DFT results

Ni–ligand bond scission in Ni(CH3N(CH3)CH2C(CH3)O)* forming Ni* and CH3N(CH3)CH2C(CH3)O* on NiSi2(111) with Si termination was studied in rev-vdW-DF2 (remark: the surface itself rearranges; an earlier saddle may be higher), where its Ni-N distance in the transition state (breaking bond) equals 3.08 Å, its magnitude of the transition state's imaginary frequency (rigid slab) equals 57 cm-1, its net Bader charge on the adsorbate in the transition state equals -1.57 e and its zero-point correction to the forward barrier equals -0.04 eV. Within r2SCAN on r2SCAN+rVV10 geometries, the reaction Si-N + NH3 → Si-NH2 + H-N of one molecule with one Si-N bond in amorphous Si2N2O (at one 1.75 Å bond picked as typical, with the attacked Si bonded to 4 N, and the leaving N to 3 Si at angles of 90° and 151° to the bond) (remark: barely checked against measurements; a learned potential made the glass; other bonds change too; probably about 0.2 eV too low, to judge by coupled cluster on molecules; the highest of 2 saddles; leaves out any barrier to the bond's final parting) is found to have a transition-state energy (relative to the free gas and the empty glass) of 3.32 eV. Within rev-vdW-DF2, the elementary step IrF* + H* ⟶ Ir* + HF* on Al/Ir-terminated IrAl(110) (remark: the saddle is only one stage's, and another may be higher; DFT didn't follow the whole path) is found to have a Ir-F distance in the transition state (breaking bond) of 2.17 Å, a F-H distance in the transition state (forming bond) of 1.27 Å, a magnitude of the transition state's imaginary frequency (rigid slab) of 1046 cm-1, a net Bader charge on the adsorbate in the transition state of -1.14 e and a zero-point correction to the forward barrier of -0.07 eV. Within optB88-vdW//r2SCAN+rVV10, the reaction MoCl5 → MoCl4* + Cl* at a full inhibitor layer of hexanethiol (bound by HexSH + OH* → C6H13S* + H2O; 4.5 per nm²), less one molecule per cell, on amorphous Al2O3 with 7.2 OH per nm² (1.11 nm² cell) (remark: not checked against measurements; in the adsorbed product the ligand only bridges to the surface; one patch of a glass that a learned potential made; the slab has a lower form) is found to have a reaction energy (from the separated reactants to the adsorbed products) of -0.56 eV. the loss of one O atom from adsorbed RuO3 to the Ru(10-15) surface, leaving RuO2* and O* was studied in RPBE//rev-vdW-DF2 (remark: the barrier may be too low, as DFT didn't follow the whole path), where its activation barrier from the adsorbed reactant equals 0.15 eV and its energy of the transition state relative to the gas-phase reactant equals -4.67 eV. one Bi atom dissolved in the fluorosilicate dielectric (SiOF) with 7% F (net charge 0, mean of per-cell minimum-energy sites) was studied in HSE06 on r2SCAN geometries (remark: not checked against measurements; the glass is a bond-switching model), where its solution energy (against a free Bi atom) equals 0.47 eV. Within HSE, Rh2Si (space group #62) (crystal structure from r2SCAN, cell edges b, a, c in order of increasing length) is found to have a ballistic conductance per area (across the (001) plane) of 0.512 ×10¹⁵ S/m², a ballistic conductance per area (across the (100) plane) of 0.428 ×10¹⁵ S/m², a ballistic conductance per area (across the (010) plane) of 0.430 ×10¹⁵ S/m², a ballistic conductance per area (across the (110) plane) of 0.437 ×10¹⁵ S/m², a ballistic conductance per area (across the (101) plane) of 0.466 ×10¹⁵ S/m² and a ballistic conductance per area (across the (011) plane) of 0.465 ×10¹⁵ S/m². wurtzite ZnO with 25% Mg on the cation sublattice (stress-free, Zn36Mg12O48 SQS supercell, one configuration) was studied in LDA (remark: the same calculation in r2SCAN+rVV10 missed its lab check), where its optical permittivity perpendicular to c equals 4.19 and its optical permittivity along c equals 4.28.